Computed values

| Crystal | System | Method | Remark | Result |
|---|---|---|---|---|
| fluorinated (111) surface of cubic bixbyite In2O3, 3.4 F atoms/nm² | ligand transfer F* + Sn(acac)2 → acac* + SnF(acac), which hands acac to a top In atom (originally bonded to 3 O and 3 F), 1.78 nm² cell | RPBE//r²SCAN+rVV10 | not checked against measurements | reactant adsorption energy before reaction (negative means binding) 0.69 eV; energy of the adsorbed product state with respect to the separated reactants 0.91 eV; overall reaction energy for the lowest-energy surface structure found, separated reactants to separated products 0.17 eV |
| a-SiO2 surface, OH coverage 4.1 nm⁻² | etch step (*O)2Si(OH)2 + HCl(g) → (*O)SiCl(OH)2 + *OH (HCl breaking the Si-O back bond), at a site where one Si atom starts bonded to O at 1.60, O at 1.63, O at 1.64, O at 1.64 Å, 1.45 nm² cell | r²SCAN+rVV10 | not checked against measurements; one patch of a glass that a learned potential made; one site of one small amorphous model; the surface is metastable, as it has a lower form | reactant adsorption energy before reaction (negative means binding) -0.34 eV; energy change from the separated reactants to the product 0.03 eV; ΔE (separated reactants → product, best site) -0.19 eV |
| otherwise H-covered Si(001)-2×1 with rebonded SB steps | reaction SiH3Cl(g) → SiH3* + Cl* (dissociative adsorption) at the two atoms of the upper terrace's last dimer (bare Si and bare Si), 4.73 nm² cell | HSE06-D3(BJ)//r²SCAN+rVV10 with a ωB97M-V cluster correction | not checked against measurements | reactant adsorption energy (negative if bound) -0.40 eV; energy change on going from the separated reactants to the product -2.43 eV |
| bare NiSi(010) slab (Miller indices referred to the Pnma cell with b shortest) | etch step HF(g) → F (on 1 Si) + H (on 1 Si) (HF breaking its H-F bond), 1.13 nm² cell | r²SCAN+rVV10 | not checked against measurements; the surface is metastable, as it has a lower form | reactant adsorption energy before reaction (negative means binding) -0.36 eV; energy change from the separated reactants to the product -2.55 eV |
| β-Si3N4(0001) with 6.0 × 10¹⁴ NH2/cm² and 6.0 × 10¹⁴ NH/cm² | etch step (*N)2(*NH)SiCl + H2O(g) → (*N)2SiCl(OH)···*NH2 (H2O adding across the Si-N back bond (to *NH)), 1.50 nm² cell | HSE06-D3(BJ)//r²SCAN+rVV10 with a CCSD(T) cluster correction | not checked against measurements | E_ads of the reactant (negative if bound) -0.39 eV |
| otherwise H-covered Ge(110) | reaction SiH3Cl(g) → SiH3* + Cl* (dissociative adsorption) at two bonded surface atoms (bare Ge and bare Ge), 1.36 nm² cell | RPBE//r²SCAN+rVV10 | not checked against measurements | reactant adsorption energy (negative if bound) 0.20 eV; energy change on going from the separated reactants to the product -0.61 eV |
| H-covered silicon (001) surface with 2×1 periodicity, apart from the reaction site, containing one subsurface Ge atom just under the reaction site | reaction Ge2H6(g) → GeH3* + GeH3* (dissociative adsorption) at the two atoms of one dimer (bare Si and bare Si), 2.36 nm² cell | r²SCAN+rVV10 | not checked against measurements | reactant adsorption energy (negative if bound) -0.51 eV; energy change on going from the separated reactants to the product -2.67 eV |
| hydroxylated (-111) surface of monoclinic HfO2, bearing 2.3 terminal and 2.3 bridging OH groups per square nanometre | reaction O-H* + Hf(MeCp)2Me(OMe) → O-Hf(MeCp)Me(OMe)* + MeCpH (first ligand exchange), 1.31 nm² cell | rev-vdW-DF2//r²SCAN+rVV10 | not checked against measurements | reactant adsorption energy (negative if bound) -1.09 eV; reaction energy with both reactants and products at infinite separation -1.39 eV; reaction energy from separated reactants to separated products, best site found -1.86 eV; pre-desorption reaction energy, from separated reactants to adsorbed products -1.85 eV; desorption energy of the gas-phase product 0.46 eV |
| fluorinated (0001)-oriented alpha-phase Al2O3, fluorine areal density 15.3×10¹⁴ cm⁻² | ligand transfer F* + NbCl5 → Cl* + NbFCl4, which hands Cl to a top Al atom (originally bonded to 3 O and 3 F), 1.37 nm² cell | ωB97M-V//r²SCAN+rVV10 | not checked against measurements | reactant adsorption energy before reaction (negative means binding) -0.42 eV; overall reaction energy for the lowest-energy surface structure found, separated reactants to separated products 0.79 eV |
| a-InGaZnO4 slab with a surface OH concentration of 6.9 per nm² | reaction O-H* + SnMe4 → O-SnMe3* + CH4 (first ligand exchange), 1.16 nm² cell | HSE06-D3(BJ)//r²SCAN+rVV10 | not checked against measurements; one patch of a glass that a learned potential made | E_ads before reaction (negative = bound) -0.79 eV; E_rxn (non-interacting reactants to non-interacting products) -1.38 eV; pre-desorption reaction energy E_rxn (vs. separated reactants) -1.39 eV; E_des of the gas-phase product 0.00 eV |
| otherwise H-covered 4H-SiC(0001) | reaction N2(g) → N2* (addition to dangling bonds; one N atom bonds to each site) at two neighbouring top atoms (bare Si and bare Si), 0.98 nm² cell | RPBE//r²SCAN+rVV10 | not checked against measurements; its electronic state is in doubt | reactant adsorption energy (negative if bound) 0.04 eV; energy change on going from the separated reactants to the product -0.21 eV |